With r²SCAN, we obtain for a (100) slab of orthorhombic SrCo2GeN in Cmcm (SrCo2GeN-terminated, with SrCo2GeN beneath) a surface energy σ of 1.50 J/m².

Calculations on a (102) slab of tetragonal NiSi3P4 in I-42m (NiSi3P4-terminated, with NiSi3P4 beneath) with r²SCAN yield a perpendicular relaxation of the outermost nickel atoms away from the slab's central plane of -0.64 Å.

Calculations on an interstitial H atom in ilmenite zinc tin trioxide with DD-RSH-CAM yield a (+1/0) defect level above the top of the valence band of 4.62 eV and a (+1/0) defect level below the bottom of the conduction band of 0.02 eV.

Calculations on a (100) slab of monoclinic K4B10O15(OH)4 in C2/c (H-terminated, with half a layer of O, B, K, half a layer of O, O and O beneath) with r²SCAN yield a directionally averaged tensile surface stress of 0.2 N/m.

Calculations on As-site Ge in monoclinic K3BAs2 in C2/c (in the growth that favours it most) with r2SCAN+rVV10 with HSE06 band edges (remark: further charges may be stable) yield a formation energy for E_F in the middle of the band gap of 1.24 eV.

With r²SCAN, we obtain for a neutral vacancy on the B sublattice in cubic Ni21Ge2B6 in Fm-3m (B-rich) a formation energy of the unrelaxed defect of 1.92 eV and a ΔM_net of 0.8 μB.

Calculations on a (001) slab of triclinic NaAu(CN3S2)2·3H2O in P-1 (H-terminated, with O beneath) with r2SCAN+rVV10 yield a perpendicular relaxation of the outermost hydrogen atoms away from the slab's central plane of 0.02 Å.

Calculations on a (110) slab of orthorhombic Cu2SiS3 in Cmc21 (CuSiS2-terminated, with Cu2S2 beneath) with r²SCAN yield a surface energy σ of 0.46 J/m².

Calculations on the (102) surface of chalcopyrite CuAlSe2 in I-42d (ending in CuAlSe2 over CuAlSe2) with r²SCAN yield a filled surface-state level above E_v of 0.21 eV, an E_CBM − E_SS (lowest unoccupied surface state) of 0.40 eV and a directionally averaged tensile surface stress of 0.5 N/m.

With r2SCAN with HSE06 band edges, we obtain for Se-site F in tetragonal Mg2Zn3SeS4 in I-4m2 a ZPL for capture of a valence-band hole (initial charge state 0) of 2.56 eV, a reorganization energy for hole capture by the q = 0 defect of 1.13 eV, an average phonon energy ⟨ħω⟩ for hole trapping at a defect of charge 0 of 29 meV, a lower bound on the Huang–Rhys factor S for hole capture in charge state 0 of 38.8, a classical NMP hole-capture barrier (initial charge state 0) of 0.45 eV and an emission peak energy for radiative hole capture in charge state 0 of 1.43 eV.

Calculations on Zn-site Al in rhombohedral cadmium zinc selenide (CdZnSe2) in R3m (in the growth that favours it most) with r2SCAN+rVV10 with HSE06 band edges yield a formation energy for E_F in the middle of the band gap of -0.32 eV.

Calculations on a random substitutional alloy of CaV1.5Rh0.5O4 in P21/c with r2SCAN+U yield a V/N of 10.7 Å³ per atom.

Calculations on the (100) surface of LiBa2ReN4 in P21/m (ending in 2 N over Ba) with r²SCAN yield a filled surface-state level above E_v of 0.48 eV and a directionally averaged tensile surface stress of 0.8 N/m.

With r2SCAN with HSE06 band edges, we obtain for As on S's site in skutterudite Co2Ge3S3 in R-3 (site 18f at 0.05 0.45 0.1, in the growth that favours it most) an energy of formation for net charge 0 with the electron chemical potential at the VBM of 0.49 eV and an energy of formation for net charge -1 with the electron chemical potential at the VBM of 0.50 eV.

Calculations on N on Se's site in AgInSeS in Cc (in the growth that favours it most) with r2SCAN+rVV10 with HSE06 band edges yield an energy of formation for net charge +1 with the electron chemical potential at the VBM of 4.49 eV, an energy of formation for net charge 0 with the electron chemical potential at the VBM of 3.71 eV and an energy of formation for net charge -1 with the electron chemical potential at the VBM of 4.19 eV.

Calculations on a (100) slab of tetragonal MnIr8 intermetallic in I4/mmm (MnIr2-terminated, with 3 Ir beneath) with r²SCAN yield a WF of 4.53 eV.